Computed values

- AgCu6(110) surface in Immm, 4.2 Å film: r2SCAN+SOC E_vac − E_F 4.7 eV
- TaPt2S5Te in Cm: LDA computed band gap 0.0 eV
- Na4MgSi2Se6 in C2, neutral Mg-on-Na antisite (site 3 of 4), 26-atom cell: PBEsol (remark: doubtful: the moment doesn't fit the electron count, so bands are partly filled on this k-mesh) total spin moment m_s of the cell 0.669 μ_B, largest on-site spin moment 0.119 μ_B
- HfSn3S2Se6 in P2/m, P_{S} center, 1 in 4: MS-B86bl computed highest occupied to lowest unoccupied eigenvalue gap 0.000 eV
- ScTe in P63/mmc, N_{Te} center (site 2 of 2), 1 in 16: HSE06 N(E) within ~0.4 eV of E_F 0.433 states/eV per atom
- beta-W-type Nb3In: HSE06 computed band gap 0.0 eV; vs observed: band gap = 0 eV (a metal, no gap)
- WRh2(010) surface in Pnma, 8.7 Å film: SOGGA N(E) within ~0.2 eV of E_F 0.974 states/eV per atom
- In3Ga5Sb8 in Pmm2: B1WC (remark: doubtful: differences from other cells or methods may come from unequal k-meshes, smearings or other settings) computed max. energy gap near E_F 0.560 eV, computed highest occupied to lowest unoccupied eigenvalue gap 0.560 eV
- MoSi2-type Ti2Pd in I4/mmm, vanadium at the titanium position, 5.56% V: r2SCAN lattice parameter along the a axis 3.094 Å, unit-cell edge length c 9.917 Å, average bond length at the dopant site (14 nearest neighbors) 2.909 Å, volumetric strain based on volume per atom -0.691 %
- Y6Ga2Al(10-10) surface in P-62m, 20.2 Å film: LDA E_vac − E_F 3.0 eV
- Ba2SrZn, (110) film, about 8 Å thick: r2SCAN E_vac − E_F 2.4 eV
- K2TeSe3(001) surface in P21/c, 12.5 Å film: HSE06 computed band gap 2.7 eV
- Ba4SnF10 in I4/m: SevenNet-l3i5 (machine-learned potential) (remark: without LO-TO splitting) highest-frequency Γ mode without LO–TO splitting 301 cm⁻¹
- ZrRh5Si in P4/mmm, Ag_{Rh} center (11-fold site), 1 in 20: r2SCAN+rVV10 N(E) within ~0.4 eV of E_F 0.768 states/eV per atom
- CdZn4O5 in I-4: N12 hole conductivity effective mass (directional harmonic mean) 0.432 mₑ, median optical excitation energy 6.014 eV
- GeS2 in Fdd2: HSE06 computed max. energy gap near E_F 3.626 eV, computed highest occupied to lowest unoccupied eigenvalue gap 3.626 eV; vs observed: GeS2 (phase not stated): band gap = 3.4 eV